Calculated properties

With PBEsol on HSE06 geometries, we obtain for the Pt interstitial in silicon-I (charge +1, spin 1/2, about C2h symmetry, nucleus: Si with 4 Si at 2.34 to 2.36 Å, 2.34 Å from the atom with the most spin, mean of 2 alike) (remark: probably depends on the cell's size) a net spin on the atom (in its Voronoi cell) of 0.007 electrons.